First-principles data

When RbBaCl3 in R-3 is calculated with PBEsol+D3, the conduction-band effective mass is 0.44 mₑ.
We ran r2SCAN+rVV10 on SnY4S7 in P-3m1 and found that its conduction-band effective mass is 0.45 mₑ.